Calculated properties

PBEsol run on BaLa₃S₄ in Cmmm, No. 65 finished: density of electronic states g(E) within roughly 0.4 eV on either side of the Fermi level = 0.475 states/eV per atom
LDA run on Mg15Rh3CuHg2 in C2/m finished: density of electronic states g(E) within roughly 0.4 eV on either side of the Fermi level = 0.426 states/eV per atom
HSE06 run on Nb₅Ge (010) in Cmmm, No. 65, 6.8 Å film finished: E_vac − EF = 5.11 eV
HSE03 run on Hf₅AlPb₂ in I4/mcm, No. 140 finished: density of electronic states g(E) within roughly 0.4 eV on either side of the Fermi level = 0.673 states/eV per atom
MACE-MPA-0 (machine-learned potential) run on ordered CsO₄I₀.₅Br₀.₅ in I4̄m2, No. 119 finished: transverse wave speed cT in a polycrystalline solid = 1.256 km s⁻¹, θD from the mean sound velocity = 146.3 K
HSE03 run on YCu₄Ga₈ in C2/m, No. 12, gold atom occupying a copper lattice site, 1 in 8 finished: density of electronic states g(E) within roughly 0.4 eV on either side of the Fermi level = 0.264 states/eV per atom
HSE06 run on Co₇RhZn₄B₄ in P1, No. 1 finished: calculated E_gap = 0.00 eV
HSE06 run on GdNbO4 in C2/c (remark: doubtful) finished: effective mass of electrons = 1.33 m_e
PBEsol run on NbAu₂Ag in P4/mmm, No. 123 finished: lowest zone-centre optic mode frequency (negative when imaginary) = 77.55 cm^-1
PBEsol run on MgLaSn in P6̄2m, No. 189, zirconium atom occupying a lanthanum lattice site, 1 in 9 finished: substitutional energy = 1.25 eV
PBEsol run on Sc3RhNi2Sn3 in P-62m, (10-10) surface, 18.8 Å film finished: density of electronic states g(E) within roughly 0.2 eV on either side of the Fermi level = 0.535 states/eV per atom
HISS run on MgScAu in P6̄2m, No. 189, platinum atom occupying a gold lattice site (next to 3 Mg and 6 Sc), 1 in 9 finished: density of electronic states g(E) within roughly 0.4 eV on either side of the Fermi level = 0.633 states/eV per atom